crystal  symmetry  functional  compression modulus [GPa]
VGa  No. 65  LDA  178